beta-gallium oxide in C2/m, nitrogen at an interstitial site, neutral, 1 unpaired electron, 1e20 defects/cm³
functional: HSE06 (partly with r2SCAN force constants) + T-matrix and Boltzmann transport
remark: the same calculation in r2SCAN missed its lab check; leaves out scattering by the defect's spin or reorientation; the longest shear waves are probably too slow
mean phonon-defect scattering rate from the force-constant change alone (1 THz): 0.23 ns⁻¹

gallium antimonide (GaSb), hafnium atom occupying a gallium lattice site, charge +1, no free-carrier scattering, 1e20 defects/cm³
functional: PBEsol (partly with r2SCAN force constants) + T-matrix and Boltzmann transport
remark: the same calculation in r2SCAN missed its lab check on dopants that give free carriers; the defect's scattering is probably a little low; the host's gap nearly or wholly closes in this functional
mean phonon-defect scattering rate from the force-constant change alone (0.5 THz): 0.48 ns⁻¹
mean phonon-defect scattering rate from the force-constant change alone (1 THz): 20 ns⁻¹
mean phonon-defect scattering rate from the force-constant change alone (1.5 THz): 89 ns⁻¹
mean phonon-defect scattering rate from the force-constant change alone (2 THz): 54 ns⁻¹
mean phonon-defect scattering rate from the force-constant change alone (3 THz): 7.5 ns⁻¹

monoclinic HfO2 in P21/c, Mn on Hf's site, charge -2, 5 unpaired electrons, no free-carrier scattering, 1e20 defects/cm³
functional: HSE06 (partly with r2SCAN force constants) + T-matrix and Boltzmann transport
remark: the same calculation in r2SCAN missed its lab check on dopants that give free carriers; the defect's scattering is probably a little low; leaves out scattering by the defect's spin or reorientation; the host's anharmonic force constants fit less well than usual
mean phonon-defect scattering rate from the force-constant change alone (1.5 THz): 3.6 ns⁻¹
mean phonon-defect scattering rate from the force-constant change alone (2 THz): 22 ns⁻¹
mean phonon-defect scattering rate from the force-constant change alone (3 THz): 81 ns⁻¹
mean phonon-defect scattering rate from the force-constant change alone (4 THz): 60 ns⁻¹
mean phonon-defect scattering rate from the force-constant change alone (6 THz): 83 ns⁻¹
mean phonon-defect scattering rate from the force-constant change alone (8 THz): 86 ns⁻¹

zinc oxide (ZnO), platinum atom occupying a zinc lattice site, charge -1, 1 unpaired electron, Pt relaxed off the site, no free-carrier scattering, 1e20 defects/cm³
functional: r2SCAN + T-matrix and Boltzmann transport
remark: this method missed its lab check on dopants that give free carriers; the defect's scattering is probably a little low; leaves out scattering by the defect's spin or reorientation
mean phonon-defect scattering rate from the force-constant change alone (1.5 THz): 71 ns⁻¹
mean phonon-defect scattering rate from the force-constant change alone (2 THz): 33 ns⁻¹
mean phonon-defect scattering rate from the force-constant change alone (3 THz): 74 ns⁻¹
mean phonon-defect scattering rate from the force-constant change alone (4 THz): 71 ns⁻¹

indium phosphide (InP), sodium at an interstitial site, charge +1, no free-carrier scattering, 1e20 defects/cm³
functional: HSE06 (partly with r2SCAN force constants) + T-matrix and Boltzmann transport
remark: the same calculation in r2SCAN missed its lab check on dopants that give free carriers; the defect's scattering is probably a little low
mean phonon-defect scattering rate from the force-constant change alone (0.5 THz): 0.014 ns⁻¹
mean phonon-defect scattering rate from the force-constant change alone (1 THz): 0.42 ns⁻¹
mean phonon-defect scattering rate from the force-constant change alone (1.5 THz): 4.8 ns⁻¹
mean phonon-defect scattering rate from the force-constant change alone (2 THz): 39 ns⁻¹
mean phonon-defect scattering rate from the force-constant change alone (3 THz): 100 ns⁻¹

indium gallium zinc oxide (ZnInGaO4) in R3m, cobalt atom occupying a zinc lattice site, ordered model, neutral, 3 unpaired electrons, 1e20 defects/cm³
functional: r2SCAN + T-matrix and Boltzmann transport
remark: this method missed its lab check; leaves out scattering by the defect's spin or reorientation; the real, disordered material conducts heat much less well
mean phonon-defect scattering rate from the force-constant change alone (0.5 THz): 0.00035 ns⁻¹
mean phonon-defect scattering rate from the force-constant change alone (1 THz): 0.0062 ns⁻¹
mean phonon-defect scattering rate from the force-constant change alone (1.5 THz): 0.037 ns⁻¹
mean phonon-defect scattering rate from the force-constant change alone (2 THz): 0.13 ns⁻¹
mean phonon-defect scattering rate from the force-constant change alone (3 THz): 5.2 ns⁻¹
mean phonon-defect scattering rate from the force-constant change alone (4 THz): 2.6 ns⁻¹

germanium (Ge), cobalt at a substitutional site, neutral, 1 unpaired electron, 1e20 defects/cm³
functional: HSE06 (partly with r2SCAN force constants) + T-matrix and Boltzmann transport
remark: the same calculation in r2SCAN missed its lab check; leaves out scattering by the defect's spin or reorientation; from a small supercell, whose images affect the defect strongly
mean phonon-defect scattering rate from the force-constant change alone (0.5 THz): 0.18 ns⁻¹
mean phonon-defect scattering rate from the force-constant change alone (1 THz): 4.1 ns⁻¹
mean phonon-defect scattering rate from the force-constant change alone (1.5 THz): 65 ns⁻¹
mean phonon-defect scattering rate from the force-constant change alone (2 THz): 66 ns⁻¹
mean phonon-defect scattering rate from the force-constant change alone (3 THz): 61 ns⁻¹
mean phonon-defect scattering rate from the force-constant change alone (4 THz): 32 ns⁻¹

3C-silicon carbide, cobalt at an interstitial site, charge -1, no free-carrier scattering, 1e20 defects/cm³
functional: HSE06 (partly with r2SCAN force constants) + T-matrix and Boltzmann transport
remark: the same calculation in r2SCAN missed its lab check on dopants that give free carriers; the defect's scattering is probably a little low
mean phonon-defect scattering rate from the force-constant change alone (2 THz): 0.057 ns⁻¹
mean phonon-defect scattering rate from the force-constant change alone (3 THz): 0.32 ns⁻¹
mean phonon-defect scattering rate from the force-constant change alone (4 THz): 1.1 ns⁻¹
mean phonon-defect scattering rate from the force-constant change alone (6 THz): 7.0 ns⁻¹
mean phonon-defect scattering rate from the force-constant change alone (8 THz): 35 ns⁻¹
mean phonon-defect scattering rate from the force-constant change alone (12 THz): 42 ns⁻¹

beta-silicon nitride, phosphorus atom occupying a nitrogen lattice site, 6h N site, charge -2, P relaxed off the site, no free-carrier scattering, 1e20 defects/cm³
functional: r2SCAN + T-matrix and Boltzmann transport
remark: this method missed its lab check on dopants that give free carriers; the defect's scattering is probably a little low; this method makes the pure crystal's conductivity far too high
mean phonon-defect scattering rate from the force-constant change alone (2 THz): 0.68 ns⁻¹
mean phonon-defect scattering rate from the force-constant change alone (3 THz): 6.7 ns⁻¹
mean phonon-defect scattering rate from the force-constant change alone (4 THz): 18 ns⁻¹
mean phonon-defect scattering rate from the force-constant change alone (6 THz): 190 ns⁻¹
mean phonon-defect scattering rate from the force-constant change alone (8 THz): 210 ns⁻¹
mean phonon-defect scattering rate from the force-constant change alone (12 THz): 190 ns⁻¹

magnesium oxide (MgO), antimony atom occupying a magnesium lattice site, charge -1, no free-carrier scattering, 1e20 defects/cm³
functional: r2SCAN + T-matrix and Boltzmann transport
remark: this method missed its lab check on dopants that give free carriers; the defect's scattering is probably a little low
mean phonon-defect scattering rate from the force-constant change alone (2 THz): 120 ns⁻¹
mean phonon-defect scattering rate from the force-constant change alone (3 THz): 710 ns⁻¹
mean phonon-defect scattering rate from the force-constant change alone (4 THz): 490 ns⁻¹
mean phonon-defect scattering rate from the force-constant change alone (6 THz): 340 ns⁻¹
mean phonon-defect scattering rate from the force-constant change alone (8 THz): 250 ns⁻¹
mean phonon-defect scattering rate from the force-constant change alone (12 THz): 280 ns⁻¹